First-principles data

Q: What does r2SCAN+rVV10 give for orthorhombic Cs₄KBiTaO₃ (Cmc2₁, no. 36)?
A: The ρ is 4.40 g/cm^3, the energy relative to competing phases is 109 meV atom⁻¹, the cohesive energy is 3.94 eV atom⁻¹ and the density of states at the Fermi energy is 0.14 per eV per atom.

Task: estimate the r2SCAN, against HSE06's band edges result for Ge on As's site in CsAlAs2Se5 (P1).
Answer: acceptor level position above Ev 1.18 eV and deepest defect level measured from the nearest band edge 1.06 eV

Task: estimate the r2SCAN+rVV10 result for monoclinic Si₃O₅S (C2/m, no. 12).
Answer: rigidity modulus 11 GPa and modulus of elasticity 29 GPa

Q: What does r²SCAN give for orthorhombic SrSi₄O₉ (Ama2, no. 40)?
A: The ρ is 2.90 g/cm^3, the energy relative to competing phases is 43 meV atom⁻¹ and the cohesive energy is 6.33 eV atom⁻¹.